Task: estimate the DFT (r2SCAN) result for Ag2 In4 Sc1 [I4/mmm].
Answer: ratio of the second-greatest to the greatest of the three principal plasma energies 1, share of sunlight that a flat surface absorbs 31 %, transmittance of daylight through a film 10 nm thick 15 %, plasmonic quality −ε1/ε2 at 633 nm 0.20, reflectance at 633 nm 64 % and contrast of the reflectance between polarisations at 633 nm 6 points

Task: estimate the DFT (r2SCAN) result for Li2 Ni3 Zn4 [P3̄m1].
Answer: volume 11.8 Å³/atom

Task: estimate the r2SCAN with the gap of HSE06, with independent particles result for barium bismuth tantalate (BaBi₂Ta₂O₉) [Fmm2].
Answer: film's extinction coefficient k at 248 nm 0.13 and film's refractive index n at 248 nm 2.91

Q: What does AMSET without the carriers' screening of phonons (r2SCAN's bands fitted to HSE06's, with spin-orbit coupling) give for Nb1 Pd2 Sc1 Sn2 [R3m]?
A: The share of polar phonons in the pure crystal's scattering of holes at 600 K is 88 %, the ratio of the best axis's peak power factor with holes at 600 K by AMSET to the worst axis's at that doping is 3.0, the peak power factor with holes at 600 K by AMSET along the best axis is 68.0 μW/(cm K²), the conductivity with 10¹⁹ holes per cm³ at 600 K by AMSET is 47 S/cm and the mobility with 10¹⁹ holes per cm³ at 600 K by AMSET is 29 cm²/(V s).

Task: estimate the r2SCAN+rVV10 result for a (112̄0) slab of rubidium disulfide (Rb₂S₂) [P6̄2m].
Answer: surface energy 0.30 J/m2

Task: estimate the PBEsol, for the best-conducting or the mean polarisation result for Bi1 Nd2 O2 [I4/mmm] (wavelength: 633, thickness: 10).
Answer: energy of the lowest plasmon for the best-conducting or the mean polarisation 1.97 eV

Task: estimate the r2SCAN, with independent particles result for Co4 Mn1 Ta1 [F4̄3m].
Answer: film's extinction coefficient k at 365 nm 3.22 and film's refractive index n at 365 nm 2.87

Q: What does r2SCAN+U give for Ca3 Fe1 Mg1 Na1 O14 Si4 [P1] (remark: the magnetic order is undecided)?
A: The largest atomic moment is 3.82 μB, the magnetisation is 0.19 T and the lead of parallel spins over the best other order is 0.0 meV per magnetic atom.

Q: What does phonons at Γ and the response to a field (r2SCAN) give for La1 O4 Y1 [Cm]?
A: The static permittivity, as AMSET was given it is 14.3 and the polar phonon's effective energy is 62 meV.

Task: estimate the perturbation theory (r2SCAN) result for Ge1 Na2 P2 [Ibam].
Answer: electronic permittivity, as AMSET was given it 6.7

Q: What does hybrid DFT (HSE06) give for Al3 La1 O7 Sr1 [Cmm2]?
A: The theoretical least direct gap is 6.27 eV.

Task: estimate the DFT (r2SCAN) result for Au1 Ga1 Y1 [Pnma].
Answer: shear modulus 54 GPa and Young's modulus 137 GPa